Calculations on the (10-11) surface plane of Hf4C3 (hafnium carbide) in R-3m, rhombohedral (11.3-Å-thick slab) with DFT-PBEsol yield an electronic density of states near the Fermi level (within about 0.2 eV) of 0.686 states/eV per atom.

Calculations on the (100) surface of CaRhBi2 in P4/nmm (6.8 Å film) with DFT-HSE06 yield an electronic density of states near the Fermi level (within about 0.2 eV) of 0.327 states/eV per atom.

With DFT-r2SCAN, we obtain for intermetallic Y4PtZn2Al in R-3m, rhombohedral an electronic density of states near the Fermi level (within about 0.2 eV) of 0.489 states/eV per atom.

With HSE12s, we obtain for the (010) surface plane of intermetallic CrRh2 in Cmcm, orthorhombic (13.7-Å-thick slab) (remark: doubtful: the cells may be in different spin or electronic states, so their differences needn't come from the stated change) an electronic density of states near the Fermi level (within about 0.2 eV) of 0.876 states/eV per atom.

Calculations on the (001) surface plane of Ba2CuO4 (barium copper oxide) in I4/mmm, tetragonal (6.4-Å-thick slab) with DFT-HSE06 yield an electronic density of states near the Fermi level (within about 0.2 eV) of 0.126 states/eV per atom.

Calculations on the (110) surface plane of ordered Hf0.5Zr1.5Au in P4mm, tetragonal (4.6-Å-thick slab) with r2SCAN+rVV10+SOC yield an electronic density of states near the Fermi level (within about 0.2 eV) of 1.290 states/eV per atom.

Calculations on the (110) surface plane of intermetallic Y5Ag in P4/mmm, tetragonal (10.0-Å-thick slab) with WC yield an electronic density of states near the Fermi level (within about 0.2 eV) of 1.734 states/eV per atom.

Calculations on the (010) surface plane of intermetallic Mg2Ir3Zn3 in Amm2, orthorhombic (5.9-Å-thick slab) with DFT-HSE06 yield an electronic density of states near the Fermi level (within about 0.2 eV) of 0.454 states/eV per atom.

Calculations on intermetallic Ru3CoAl4 in I4/mmm, tetragonal with DFT-HSE06 yield an electronic density of states near the Fermi level (within about 0.2 eV) of 0.394 states/eV per atom.

With DFT-PBEsol, we obtain for the (101) surface plane of intermetallic Sr2Pd in I4/mcm, tetragonal (12.7-Å-thick slab) an electronic density of states near the Fermi level (within about 0.2 eV) of 0.570 states/eV per atom.

Calculations on the (110) surface plane of intermetallic Co2Pt3 in I4/mmm, tetragonal (5.7-Å-thick slab) with DFT-r2SCAN yield an electronic density of states near the Fermi level (within about 0.2 eV) of 0.798 states/eV per atom, a spin polarisation of the electronic states near the Fermi level of -51.30 % and a maximum spin magnetic moment on a single atom of 2.276 Bohr magnetons.

Calculations on a (11-20) film of TiV2C2 (about 7 Å thick (on the ordered crystal's own axes), with Cr for the outermost Ti) with DFT (LDA) yield an electronic density of states near the Fermi level (within about 0.2 eV) of 0.748 states/eV per atom, a spin polarisation of the electronic states near the Fermi level of 13.43 % and a maximum spin magnetic moment on a single atom of 1.000 Bohr magnetons.

Calculations on the (100) surface plane of intermetallic Mn3Ga2Al2 in C2/m, monoclinic (4.0-Å-thick slab) with DFT-r2SCAN yield an electronic density of states near the Fermi level (within about 0.2 eV) of 0.566 states/eV per atom, a spin polarisation of the electronic states near the Fermi level of -25.77 % and a maximum spin magnetic moment on a single atom of 3.769 Bohr magnetons.

Calculations on the (10-11) surface plane of U2PN2 in P-3m1, trigonal (5.8-Å-thick slab) with DFT (LDA) (remark: doubtful: the average over energy may be far from the value at the Fermi level itself, and can even change the other way) yield an electronic density of states near the Fermi level (within about 0.2 eV) of 1.848 states/eV per atom.

Calculations on the (11-20) surface plane of TaWN2 (tantalum tungsten nitride) in P3m1, trigonal (6.0-Å-thick slab) with HSE03 (remark: doubtful: the cells may differ in a second way, such as a distortion that only some of them made, so their differences needn't come from the stated change) yield an electronic density of states near the Fermi level (within about 0.2 eV) of 0.308 states/eV per atom.

Calculations on the (10-11) surface plane of intermetallic Ca4Ga2Al in R-3m, rhombohedral (8.7-Å-thick slab) with MS0 yield an electronic density of states near the Fermi level (within about 0.2 eV) of 1.138 states/eV per atom.